Mg-Zr-Al compound Mg2ZrAl [P4/mmm, #123] by r²SCAN => energy of formation -0.22 eV per atom
Y2NiAlSi [Imm2] by r²SCAN => energy of formation -0.65 eV per atom
Y2AsS [R-3m] by r²SCAN => energy of formation -2.07 eV per atom
C7H19Cl2N3OPtS [Cc] by r²SCAN+rVV10 => energy of formation -0.27 eV per atom
cesium lanthanum bismuth oxide Cs3LaBi2O6 [P-3m1, #164] by r²SCAN+rVV10 => energy of formation -2.01 eV per atom
C14H12CoF2O6 [P21/c] by r²SCAN+rVV10 => energy of formation -0.54 eV per atom
Sc-Mn compound Sc2Mn3 [Cmce, #64] by r²SCAN => energy of formation 0.03 eV per atom
lanthanum ruthenium carbide La2RuC4 [Ibam, #72] by r²SCAN => energy of formation -0.30 eV per atom
nickel antimonide Ni3Sb [Pmmn, #59] by r²SCAN => energy of formation -0.10 eV per atom [measured: formation enthalpy -75.3 kJ/mol (δ)]
Ba2HfAs3 [Cmcm] by r²SCAN+rVV10 => energy of formation -1.29 eV per atom
Au7GaSn2Sb2 [I4/mmm] by r²SCAN => energy of formation -0.01 eV per atom
sodium aluminum fluoride NaAlF4 [P2_1/c, #14] by r²SCAN => energy of formation -3.60 eV per atom
Ag-Au-Zn compound AgAu2Zn6 [C2/m, #12] by r²SCAN => energy of formation -0.11 eV per atom
Ca2Ni2Ge [Fdd2] by r²SCAN => energy of formation -0.41 eV per atom
IO4P [C2/c, #15] by r²SCAN => energy of formation -1.38 eV per atom
Pt2AgZn6 [C2/m] by r²SCAN => energy of formation -0.34 eV per atom